RuO4 adsorbed on a full inhibitor layer of CF3COOH (bound by CF3COOH + OH* → C2O2F3* + H2O; 3.4 per nm²) on amorphous SiO2 surface with an OH density of 4.1 nm⁻² (1.45 nm² surface unit cell) was studied in transition-state theory on r2SCAN+rVV10 (remark: not checked against measurements; one patch of a glass that a learned potential made; the slab has a lower form; with estimated vibrations), where its Arrhenius Ea for molecular desorption at 250 °C equals 0.35 eV, its log₁₀ of the Arrhenius prefactor for desorption of the intact molecule, in s⁻¹, at 250 °C equals 15.4, its log10 k_des (k_des in s⁻¹) for desorption of the intact molecule at 150 °C equals 11.2, its log10 k_des (k_des in s⁻¹) for desorption of the intact molecule at 250 °C equals 12.0 and its log10 k_des (k_des in s⁻¹) for desorption of the intact molecule at 350 °C equals 12.5.
Within transition-state theory on r2SCAN+rVV10, MoO2Cl2 adsorbed on a full inhibitor layer of benzenethiol (bound by PhSH + NH2* → C6H5S* + NH3; 3.4 per nm²), less one molecule per cell, on a-Si3N4 with 4.3 NH2/nm² and 4.3 NH/nm² (1.16 nm² surface unit cell) (remark: not checked against measurements; one patch of a glass that a learned potential made; the slab has a lower form; with estimated vibrations) is found to have an Arrhenius Ea for molecular desorption at 400 °C of 1.07 eV, a log₁₀ of the Arrhenius prefactor for desorption of the intact molecule, in s⁻¹, at 400 °C of 17.3, a log10 k_des (k_des in s⁻¹) for desorption of the intact molecule at 250 °C of 6.9, a log10 k_des (k_des in s⁻¹) for desorption of the intact molecule at 400 °C of 9.2 and a log10 k_des (k_des in s⁻¹) for desorption of the intact molecule at 550 °C of 10.7.
Within transition-state theory on rev-vdW-DF2//r2SCAN+rVV10, methoxo(methyl)bis(methylcyclopentadienyl)hafnium adsorbed on a full inhibitor layer of pyridine (bound by pyridine → C5H4N* + ½ H2; 4.7 per nm²), less one molecule per cell, on bare tungsten(110) (1.48 nm² surface unit cell) (remark: not checked against measurements; the reference layer relaxed to a lower form; with estimated vibrations) is found to have an Arrhenius Ea for molecular desorption at 250 °C of 0.76 eV, a log10 k_des (k_des in s⁻¹) for desorption of the intact molecule at 150 °C of 9.7, a log10 k_des (k_des in s⁻¹) for desorption of the intact molecule at 250 °C of 11.5 and a log10 k_des (k_des in s⁻¹) for desorption of the intact molecule at 350 °C of 12.6.
Dicarbonyl(cyclopentadienyl)(ethyl)ruthenium adsorbed on a full inhibitor layer of bis(dimethylamino)dimethylsilane (bound by SiMe2(NMe2)2 → SiC6H17N2* + ½ H2; 1.9 per nm²), less one molecule per cell, on bare Ru(0001) (1.57 nm² cell) was studied in transition-state theory on rev-vdW-DF2//r2SCAN+rVV10 (remark: not checked against measurements; with estimated vibrations), where its Arrhenius Ea for molecular desorption at 250 °C equals 2.05 eV, its log10 k_des (k_des in s⁻¹) for desorption of the intact molecule at 150 °C equals -4.5, its log10 k_des (k_des in s⁻¹) for desorption of the intact molecule at 250 °C equals 0.2 and its log10 k_des (k_des in s⁻¹) for desorption of the intact molecule at 350 °C equals 3.3.